Calculated properties

ωB97M-V/SMD//B3LYP-D4 run on first transition state in the aqueous oxidation of the Si-P bond of SiH2(OH)-PH2 (a cluster model of phosphorus-doped silicon) by H2O2 with HCl, 3 further explicit waters, etchant at 1 mol/L, its parts already together, multistep oxidation; at this point: Si-O forms and 2 H transfers finished: Wiberg bond order between the central Si and the leaving P = 0.97, central Si atomic charge (IAO) = 0.95 e, charge of the departing P atom in the intrinsic atomic orbital basis = -0.15 e, Wiberg bond order of the Si–O bond being formed = 0.24
DFT-r2SCAN run on a-InGaZnO (In:Ga:Zn = 3:2:1), Zn atom (bonded to 5 O; 3.91 Å from the defect) at an O vacancy holding one H (charge -1; as H on metal; the missing O was bonded to 2 In, 1 Ga and 1 Zn; nearest metals Zn at 1.8 Å, Ga at 2.0 Å, In at 2.2 Å, In at 2.6 Å and In at 3.3 Å) (remark: such values missed their lab check; a learned potential made the glass; it may ionize in a larger cell; metals trap two of the electrons, and in HSE06 such forms are almost never as stable as charge +1; includes a lasting rearrangement of the glass) finished: ⁶⁷Zn C_Q = -10.7 MHz, η_Q = 0.28
HISS run on 2H-AlN, hydrogen–boron complex (H(i)–B(Al)), total magnetic moment 1 μB for q = 0 and 0 μB for q = -1, metastable configuration at q = -1 (remark: one charge is never the lowest (negative U); such values missed their lab check) finished: vertical photoionization energy for electron emission from charge state -1 = 2.63 eV, vertical PL energy, valence band hole captured by the defect at q = -1 = 3.99 eV
G₀W₀@r²SCAN + r²SCAN relaxation energies run on rhombohedral LaAlO3, tantalum substituting for lanthanum (remark: spin-orbit coupling matters here, and is left out; less sure for a partly filled d or f shell; r2SCAN misplaces the host's 4f levels; the host's gap may be too narrow; not converged with the cell's size; not checked against measurements) finished: trap level E_t − E_v (+2/+1) = 3.59 eV
DFT-HSE06 run on near-interface H interstitial in GeO2/Ge(001), 0.3 Å from interface 1 in a-GeO2, bonded to 1 O for q = +1 and to 1 Ge for q = -1 (remark: one site in one model; the H stays a proton, with its electrons on the stack's own atoms; this method missed its lab check) finished: isotropic 73Ge hyperfine parameter at the most spin-polarized atom in charge state 0 = -194.5 MHz
DFT-PBEsol run on bare monoclinic ZrO2(-111), band of the antisymmetric C-H stretch of CH3 bonded to Si (6 modes per cell) at the reacting site after the step SiMe3(NMe2) → SiMe3* + NMe2*, 1.3 nm² cell (remark: not checked against measurements; the product may have lower forms; rough, from few k-points) finished: absolute IR intensity A per cell (E ∥ surface, both directions summed) = 41 km/mol
optB86b-vdW on r²SCAN geometries run on AuAl2 [Fm-3m], Fe migration by the vacancy mechanism, on Al's site, paired with a vacancy of Al, rich limits set by the pure elements or spontaneous vacancies, ignoring other compounds (remark: the same calculation in r2SCAN missed its lab check; a lower path may be missing; diffusion in real samples may be far faster) finished: Q with thermal equilibrium vacancies (Au-rich limit) = 1.86 eV, Q with thermal equilibrium vacancies (Al-rich limit) = 2.52 eV
DFT-HSE06 run on θ-Al2O3 [C2/m], N on O's site next to a vacancy of Al, charge +1, spin 1/2, on the Al site with 4 O at a mean 1.77 Å and the O site with 3 Al at a mean 1.83 Å, about C1 symmetry, nucleus: O with 3 Al at 1.74 to 1.90 Å, 2.63 Å from the atom with the most spin finished: N_p↑ − N_p↓ in the atom's PAW sphere = 0.013 electrons
DD-RSH-CAM run on ordered AlSb0.5As0.5 [P-4m2], molybdenum substituting for aluminum, chemically ordered alloy finished: highest stable charge q = 1 e
r²SCAN molecular dynamics run on bare zinc-blende ZnS(110), recoil ejection of S from the surface, kick along the outward normal to the S atom, which has 4 S-Zn bonds to the surface and lies 2.05 Å below the highest atom, 1.22 nm² cell at 0 K (remark: not checked against measurements; it probably has to squeeze past another atom) finished: energy threshold for recoil-induced ejection (E_thr) = 9.94 eV, ratio of threshold recoil energy to frozen-atom removal energy = 1.35
HSE06 on r²SCAN geometries run on 7.6×10²⁰ cm⁻³ S-doped SiC (polytype 3C, F-43m, Si-site dopant fraction 1.56%), neutral dopants in a periodic supercell, lattice constants fixed at the undoped r2SCAN values, -43m site symmetry, without SOC (remark: not checked against measurements; another form is close in energy, and other methods may prefer it) finished: Fermi level position above the CBM (pristine host, same electron density, compensating jellium) = 0.668 eV
r²SCAN on r²SCAN+rVV10 geometries run on bare monoclinic HfO2(001), reacted GeH4 (split into GeH3 (on O) and H (on Hf)), coverage 0.95 per nm² (remark: the surface is metastable, as it has a lower form; other products may be lower) finished: change in vacuum level on adsorption (after minus before) = -0.21 eV